DFT results

HSE06+SOC predicts that an iodine dopant on a selenium site in AcKSeTe (R3m, #160) (1 in 7) (remark: doubtful: the moment doesn't fit the electron count, so bands are partly filled on this k-mesh) has a computed widest gap near the Fermi level of 2.164 eV, a net spin moment of the cell of 0.784 μB and a largest spin moment on one atom of 0.036 μB.
DD-RSH-CAM predicts that a gadolinium dopant on a silver site in trigonal silver fulminate (AgNCO) (8.33% Gd) has a computed widest gap near the Fermi level of 2.720 eV, a computed gap between filled and empty levels of 2.402 eV, a net spin moment of the cell of 7 μB and a largest spin moment on one atom of 7.032 μB.
hybrid DFT (HSE06) predicts that a barium dopant on a calcium site in CaB2H8 (P42/m, #84) (1 in 4) has a computed widest gap near the Fermi level of 6.581 eV and a computed gap between filled and empty levels of 6.581 eV.
DFT (PBEsol) predicts that a neutral O interstitial in SrH4O2I2 (C2/m) (27-atom cell) has a computed widest gap near the Fermi level of 2.671 eV and a computed gap between filled and empty levels of 2.671 eV.